First-principles data

EuAu2GaAl (P4/nmm) was studied in r2SCAN, where its shortest Au–Ga distance equals 2.55 Å, its shortest Au–Al distance equals 2.59 Å and its shortest Eu–Ga distance equals 3.34 Å.